DFT results

Calculations on a Cl_S center in Zr2S (space group P-3m1, trigonal) (substitution level 1/9) with DFT-r2SCAN (remark: doubtful) yield a substitutional energy of 1.89 eV.
Calculations on Ga substituting for Mo in scheelite-type CaMoO4 (space group I41/a) (1 in 4) with DFT-r2SCAN yield a substitutional energy of 8.20 eV.
With DFT-r2SCAN, we obtain for a Si_Ge center in Zn2GeO4 (space group I4_1/amd, tetragonal) (substitution level 1/4) a substitutional energy of -3.15 eV.
With DFT (LDA), we obtain for a Sn_In center (site 1 of 7) in In7As2Sb5 (space group P1, triclinic) (substitution level 1/14) (remark: doubtful: it includes the strain energy of another functional's geometry) a substitutional energy of 0.50 eV.